{"compound": "Pnnm RuP2(101) on I-42d CdSnAs2(100)", "method": "r2SCAN+rVV10 with HSE06 band edges", "VBM of RuP2 relative to CdSnAs2 [eV]": -0.362, "CBM of RuP2 relative to CdSnAs2 [eV]": 0.493}
{"compound": "BiLaO12Ta2Y2", "space_group": "C2/c, monoclinic", "method": "r2SCAN", "magnetic moment per atom [μB per atom]": 0.00}
{"compound": "Ca4PtPb3", "space_group": "P4/mmm", "method": "r2SCAN", "calculated density [g/cc]": 7.46, "formation energy ΔE_cp relative to the most competing phases [meV/atom]": 19, "atomization energy per atom [eV per atom]": 3.53, "total density of states (TDOS) at E_F [per eV per atom]": 0.33}
{"compound": "magnesium orthostannate", "space_group": "P4122, tetragonal", "method": "r2SCAN", "modulus of rigidity (G) [GPa]": 75, "Young's modulus [GPa]": 192}
{"compound": "rhombohedral KLaO2(10-14)/monoclinic TaON(100) junction", "method": "r2SCAN+rVV10 with HSE06 band edges", "VBM of KLaO2 relative to TaON [eV]": 0.599, "CBM of KLaO2 relative to TaON [eV]": 2.65}
{"compound": "Al0.3125Ga0.6875N/AlN on AlN(0001)", "method": "HSE06 + SOC", "remark": "this method failed a lab check: barrier for holes", "VBM of Al0.3125Ga0.6875N relative to AlN [eV]": 0.607}
{"compound": "BeCuLaS7Si2", "space_group": "P31, trigonal", "method": "r2SCAN", "calculated density [g/cc]": 3.29, "formation energy ΔE_cp relative to the most competing phases [meV/atom]": 110, "atomization energy per atom [eV per atom]": 4.55}
{"compound": "hexagonal BN(0001)/cubic InAs(111)A, coincidence cell 2", "method": "r2SCAN+rVV10", "W_sep [J/m^2]": 0.366, "shortest nearest-neighbor distance across the interface [Å]": 3.29, "interface dipole barrier [eV]": -0.525}
{"compound": "TiN(001) on AlF3(11−20) (rhombohedral trifluoride structure)", "method": "r2SCAN+rVV10 with HSE06 band edges", "φ_Bn [eV]": 1.72}
{"compound": "tetragonal TaO2(100)/tetragonal CuAlTe2(110)", "method": "r2SCAN+rVV10", "remark": "this method failed a lab check: work of separation", "W_sep [J/m^2]": 0.871}
{"compound": "interface of InxGa1−xSb (x = 0.1875) with AlxGa1−xSb (x = 0.6875) on a (001) GaSb substrate", "method": "HSE06 + SOC", "CBM of Al0.6875Ga0.3125Sb relative to In0.1875Ga0.8125Sb [eV]": 0.546, "VBM of In0.1875Ga0.8125Sb relative to Al0.6875Ga0.3125Sb [eV]": 0.364, "computed bandgap of In0.1875Ga0.8125Sb [eV]": 0.425, "computed bandgap of Al0.6875Ga0.3125Sb [eV]": 1.34}
{"compound": "Fm-3m Cu(100) on Cmc21 Si2N2O(110)", "method": "r2SCAN+rVV10", "remark": "this method failed a lab check: work of separation", "W_sep [J/m^2]": 1.93}
{"compound": "W(100) (Im-3m)/cubic NaBr(100)", "method": "r2SCAN+rVV10", "remark": "this method failed a lab check: work of separation", "W_sep [J/m^2]": 0.528}
{"compound": "PbGe7O16", "space_group": "Cmmm", "method": "derived from HSE06 and from an estimate of the branch point (r2SCAN)", "shifted charge neutrality level (CNL) relative to the CBM [eV]": 0.41}
{"compound": "ordered Mg0.6Zn0.4InNS", "space_group": "Pmc21, orthorhombic", "method": "derived from HSE06 and from an estimate of the branch point (r2SCAN)", "shifted charge neutrality level (CNL) relative to the CBM [eV]": 0.33}
{"compound": "AlCuHf5Ti2", "space_group": "Cmmm, orthorhombic", "method": "r2SCAN", "largest site-resolved magnetic moment [Bohr magnetons]": 0.68, "μ_0M_s [T]": 0.00, "modulus of the electron spin polarization P(E_F) [%]": 0.00, "magnetic energy difference ΔE = E_other − E_FM (lowest-energy other order) [meV per magnetic atom]": -24}